## rhombohedral WNbC₂ (R3̄m, rhombohedral), constrained to the CrNbC₂ lattice
revPBE results
near-Fermi-level density of states (DOS, window half-width ≈ 0.2 eV): 0.401 states/eV per atom
Fermi velocity averaged over the Fermi surface: 7.198 10⁵ m/s

## hexagonal WSiC₂ (P6₃mc, hexagonal), under biaxial strain of +1.5% in the (0001) plane
LDA results
near-Fermi-level density of states (DOS, window half-width ≈ 0.2 eV): 0.478 states/eV per atom

## WMoN2 (P3m1), +1.5% uniaxial strain along [0001]
r2SCAN results
near-Fermi-level density of states (DOS, window half-width ≈ 0.2 eV): 0.640 states/eV per atom
ΔE vs. the undeformed cell: 3.754 meV per atom
σ (uniaxial, tension positive): 7.029 GPa

## NiCu (P-6m2)
PBEsol results
remark: doubtful
near-Fermi-level density of states (DOS, window half-width ≈ 0.2 eV): 0.833 states/eV per atom

## hexagonal ordered Ta₀.₈Nb₀.₂C (P6̄m2, hexagonal), constrained to the Ta₄NbN₅ lattice
r2SCAN results
near-Fermi-level density of states (DOS, window half-width ≈ 0.2 eV): 0.687 states/eV per atom
VRH shear modulus G: 157.9 GPa
E_VRH: 416.3 GPa
elastic stiffness constant C11: 638.8 GPa
elastic stiffness constant C12: 265.7 GPa
elastic stiffness constant C13: 194.8 GPa

## WC-type MoP, ε_[112̄0] = -2%, uniaxial
PBEsol results
near-Fermi-level density of states (DOS, window half-width ≈ 0.2 eV): 0.371 states/eV per atom
Fermi velocity averaged over the Fermi surface: 6.465 10⁵ m/s
ΔE vs. the undeformed cell: 5.240 meV per atom
σ (uniaxial, tension positive): -6.142 GPa

## hexagonal Au₂Ge (P6₃/mmc, hexagonal)
PBE results
near-Fermi-level density of states (DOS, window half-width ≈ 0.2 eV): 0.285 states/eV per atom

## tetragonal NbTiN₂ (P4/mmm, tetragonal), constrained to the HfTiN₂ lattice
LDA results
near-Fermi-level density of states (DOS, window half-width ≈ 0.2 eV): 0.476 states/eV per atom
Fermi velocity averaged over the Fermi surface: 7.688 10⁵ m/s

## cubic NiCu₂Ti (F4̄3m, cubic)
PBEsol results
near-Fermi-level density of states (DOS, window half-width ≈ 0.2 eV): 0.870 states/eV per atom
Fermi velocity averaged over the Fermi surface: 3.225 10⁵ m/s

## orthorhombic ordered Zr₀.₅Ti₀.₅TaSi (Amm2, orthorhombic), at 6 GPa
LDA results
near-Fermi-level density of states (DOS, window half-width ≈ 0.2 eV): 0.845 states/eV per atom

## CrMnSi2 (P21)
PBE results
near-Fermi-level density of states (DOS, window half-width ≈ 0.2 eV): 0.783 states/eV per atom
spin polarization near EF: -0.13 %
highest spin moment of any atom: 1.247 Bohr magnetons

## B2 VRu, under biaxial strain of +1% in the (001) plane
PBE results
near-Fermi-level density of states (DOS, window half-width ≈ 0.2 eV): 1.666 states/eV per atom
Fermi velocity averaged over the Fermi surface: 2.897 10⁵ m/s
ΔE vs. the undeformed cell: 2.472 meV per atom
average in-plane stress (tensile positive): 2.517 GPa

## L12 Pd3Fe (Pm-3m), -1.2% biaxial strain in the (001) plane
PW91 results
near-Fermi-level density of states (DOS, window half-width ≈ 0.2 eV): 0.725 states/eV per atom
Fermi velocity averaged over the Fermi surface: 3.328 10⁵ m/s
spin polarization near EF: -43.52 %
highest spin moment of any atom: 3.354 Bohr magnetons
measured: unstrained Pd3Fe (Cu3Au type, Pm-3m): ordered moment = 2.73 μB (for Fe, 300 K, neutron diffraction and magnetization)

## rhombohedral CrPC (R3̄m, rhombohedral), at 1 GPa
vdW-DF-C09 results
near-Fermi-level density of states (DOS, window half-width ≈ 0.2 eV): 0.689 states/eV per atom

## cubic KSn₂ (Fd3̄m, cubic), constrained to the KBi₂ lattice
r2SCAN results
remark: doubtful
near-Fermi-level density of states (DOS, window half-width ≈ 0.2 eV): 0.986 states/eV per atom

## orthorhombic BAlNSb (Pmm2, orthorhombic), at 6 GPa
PBEsol results
near-Fermi-level density of states (DOS, window half-width ≈ 0.2 eV): 0.224 states/eV per atom
Fermi velocity averaged over the Fermi surface: 7.603 10⁵ m/s

## LiCdIn2 (F-43m)
PBEsol results
remark: doubtful
near-Fermi-level density of states (DOS, window half-width ≈ 0.2 eV): 0.460 states/eV per atom
Fermi velocity averaged over the Fermi surface: 10.06 10⁵ m/s

## B2 CoSi
RPBE results
near-Fermi-level density of states (DOS, window half-width ≈ 0.2 eV): 0.785 states/eV per atom
Fermi velocity averaged over the Fermi surface: 2.517 10⁵ m/s
spin polarization near EF: -58.59 %
elastic stiffness constant C11: 183.0 GPa
elastic stiffness constant C12: 195.8 GPa
elastic stiffness constant C44: 65.94 GPa

## ε-Fe
PBE results
near-Fermi-level density of states (DOS, window half-width ≈ 0.2 eV): 1.188 states/eV per atom
Fermi velocity averaged over the Fermi surface: 3.749 10⁵ m/s

## SnCdSeTe (Cm), on the lattice of SnGeSeTe
PBEsol results
near-Fermi-level density of states (DOS, window half-width ≈ 0.2 eV): 0.158 states/eV per atom

## HfMoN2 (P-6m2), +1.6% uniaxial strain along [1-100], other dimensions held
r2SCAN results
near-Fermi-level density of states (DOS, window half-width ≈ 0.2 eV): 0.427 states/eV per atom

## B2 CoFe (Pm-3m), at 7.5 GPa
r2SCAN results
near-Fermi-level density of states (DOS, window half-width ≈ 0.2 eV): 0.366 states/eV per atom
spin polarization near EF: -25.46 %
highest spin moment of any atom: 3.045 Bohr magnetons
measured: CoFe (Pm-3m) at ambient pressure: ordered moment = 2.8 μB (for Fe, ordered alloy, approximate, neutron diffraction and magnetization)

## rhombohedral CrNbN₂ (R3̄m, rhombohedral), at 15 GPa
PBE results
near-Fermi-level density of states (DOS, window half-width ≈ 0.2 eV): 0.477 states/eV per atom
Fermi velocity averaged over the Fermi surface: 5.222 10⁵ m/s
spin polarization near EF: -8.21 %
highest spin moment of any atom: 1.905 Bohr magnetons

## CuAl4 (Ccce), at 5 GPa
PBEsol results
near-Fermi-level density of states (DOS, window half-width ≈ 0.2 eV): 0.316 states/eV per atom